Simulation summary

With r²SCAN+rVV10, we obtain for BaPdP₂ (space group Cmcm, orthorhombic) an average volume per atom of 23.6 Å³/atom.
Calculations on RbKSnO₂ (space group P2₁/m, monoclinic) with r2SCAN meta-GGA yield an average volume per atom of 25.0 Å³/atom.